A substitutional iron impurity at the hafnium site in monoclinic HfO2 (charge -2, spin 2, about C1 symmetry, nucleus: Fe with 6 O at 2.09 to 2.32 Å, part of the defect and with the most spin) was studied in HSE06 hybrid DFT, where its net spin on the atom (in its Voronoi cell) equals 3.737 electrons, its net s spin on the atom (in its PAW sphere) equals 0.014 electrons, its net p spin on the atom (in its PAW sphere) equals 0.016 electrons and its net d spin on the atom (in its PAW sphere) equals 3.661 electrons. Within DD-PBE0 on HSE06 geometries, C on O's site in α-quartz SiO2 (space group P3221) (charge +1, spin 1/2, about C1 symmetry, nucleus: Si with 4 O at 1.59 to 1.67 Å, 2.84 Å from the atom with the most spin) (remark: this charge is never the stable one) is found to have a net spin on the atom (in its Voronoi cell) of 0.006 electrons. Within r²SCAN on HSE06 geometries, a vacancy–oxygen defect pair (V_{C}–O_{C}) in 4H-SiC (space group P6_3mc, no. 186) (4H polytype, charge -1, spin 1/2, on the hexagonal site of C and the quasi-cubic site of C, about Cs symmetry, nucleus: C with 4 Si at 1.88 to 1.97 Å, 4.01 Å from the atom with the most spin, mean of 2 alike) is found to have a net spin on the atom (in its Voronoi cell) of 0.037 electrons. Al on Si's site next to B on Si's site in diamond cubic Si (space group Fd-3m) (charge -1, spin 1/2, about C3v symmetry, nucleus: Si with 4 Si at 2.36 to 2.37 Å, 6.11 Å from the atom with the most spin, mean of 3 alike) was studied in r²SCAN on HSE06 geometries (remark: probably depends on the cell's size), where its net spin on the atom (in its Voronoi cell) equals 0.017 electrons. Within r²SCAN on HSE06 geometries, a silicon–germanium divacancy (V_{Si}–V_{Ge}) in zinc-blende SiGe (space group F-43m, no. 216) (an ordered alloy, charge -2, spin 1, about Cs symmetry, nucleus: Ge with 3 Si at 2.41 to 2.42 Å, with the most spin, mean of 2 alike) is found to have a net spin on the atom (in its Voronoi cell) of 0.290 electrons. A zirconium–oxygen divacancy (V_{Zr}–V_{O}) in HfZrO4 (space group Pc, no. 7) (polar orthorhombic phase, Hf and Zr in alternate (001) planes, charge -1, spin 1/2, on the O site with 1 Hf and 2 Zr at a mean 2.11 Å, about C1 symmetry, nucleus: Hf with 7 O at 2.09 to 2.23 Å, 2.09 Å from the atom with the most spin) was studied in DD-PBE0 on HSE06 geometries (remark: this charge is never the stable one), where its net spin on the atom (in its Voronoi cell) equals -0.006 electrons. Within HSE06 hybrid DFT, Cr on Si's site in β-Si3N4 (space group P63/m) (charge -1, spin 3/2, about Cs symmetry, nucleus: Si with 4 N at 1.68 to 1.75 Å, 3.01 Å from the atom with the most spin) is found to have a net spin on the atom (in its Voronoi cell) of 0.006 electrons, a net s spin on the atom (in its PAW sphere) of 0.002 electrons, a net p spin on the atom (in its PAW sphere) of 0.003 electrons and a net d spin on the atom (in its PAW sphere) of 0.002 electrons. A substitutional lanthanum impurity at the zirconium site in monoclinic ZrO2 (space group P2_1/c, no. 14) (charge +1, spin 1, about C1 symmetry, nucleus: La with 7 O at 2.32 to 2.42 Å, part of the defect, 2.35 Å from the atom with the most spin) was studied in PBEsol on HSE06 geometries (remark: a lower, rearranged state exists), where its net spin on the atom (in its Voronoi cell) equals 0.044 electrons. Al on La's site in hexagonal La2O3 (space group P-3m1) (charge +1, spin 1/2, about Cs symmetry, nucleus: La with 7 O at 2.35 to 2.77 Å, 4.98 Å from the atom with the most spin, mean of 2 alike) was studied in HSE06 hybrid DFT, where its net spin on the atom (in its Voronoi cell) equals 0.000 electrons. A substitutional nitrogen impurity at the oxygen site in HfSiO4 (space group I4_1/amd, no. 141) (charge +2, spin 1/2, about C1 symmetry, nucleus: Si with 4 O at 1.60 to 1.77 Å, 2.57 Å from the atom with the most spin) was studied in HSE06 hybrid DFT (remark: a lower, rearranged state exists), where its net spin on the atom (in its Voronoi cell) equals 0.010 electrons, its net s spin on the atom (in its PAW sphere) equals 0.003 electrons, its net p spin on the atom (in its PAW sphere) equals 0.007 electrons and its net d spin on the atom (in its PAW sphere) equals 0.002 electrons. W on In's site next to a vacancy of In in InGaZnO4 (space group P2/m) (Ga and Zn ordered in rows, charge +2, spin 1, on the In site with 6 O at a mean 2.19 Å and the In site with 6 O at a mean 2.19 Å, about C2 symmetry, nucleus: W with 6 O at 1.80 to 2.07 Å, part of the defect, 5.2 Å from the atom with the most spin) was studied in DD-PBE0 on HSE06 geometries, where its net spin on the atom (in its Voronoi cell) equals 0.000 electrons. A hydrogen–fluorine defect pair (H_{i}–F_{O}) in sinoite (Si2N2O) (charge -1, spin 1/2, about Cs symmetry, nucleus: F with 2 Si at 1.90 to 1.94 Å, part of the defect, 1.9 Å from the atom with the most spin) was studied in HSE06 hybrid DFT (remark: this charge is never the stable one), where its net spin on the atom (in its Voronoi cell) equals 0.074 electrons, its net s spin on the atom (in its PAW sphere) equals 0.003 electrons and its net p spin on the atom (in its PAW sphere) equals 0.053 electrons.